Formula, Space group, Case, Theory, Surface energy [J/m²]
SrBeO2, I-42d, (110) surface, r2SCAN meta-GGA, 0.40